First-principles data

According to r²SCAN, PbSeS in Ima2, #46 has a mean distance from S to its nearest neighbour of 2.234 Å.
At the r²SCAN level, Ba₃GeS₃O₂ in Cmm2, #35 shows a mean distance from S to its nearest neighbour of 2.491 Å.
At the r²SCAN level, PbSn₂ZnSe₂S₂ in Cm, #8 shows a mean distance from S to its nearest neighbour of 2.502 Å and a mean distance from Se to its nearest neighbour of 2.448 Å.
According to r2SCAN+D3(BJ), Sb8Te11S in Pm has a mean distance from S to its nearest neighbour of 2.523 Å and a mean distance from Te to its nearest neighbour of 2.874 Å.
At the r²SCAN level, AcAg₂BSe₂S₂ in C2, #5 shows a mean distance from S to its nearest neighbour of 1.918 Å and a mean distance from Se to its nearest neighbour of 2.094 Å.
According to HSE06+D3, NaAlP2Se3S3 in P1 has a mean distance from S to its nearest neighbour of 2.031 Å.
At the r²SCAN level, Pd₂P₄S₅O₇ in P1, #1 shows a mean distance from S to its nearest neighbour of 1.987 Å.
According to HSE, Ag3C3N3Te2S in Cm has a mean distance from S to its nearest neighbour of 1.663 Å and a mean distance from Te to its nearest neighbour of 2.036 Å.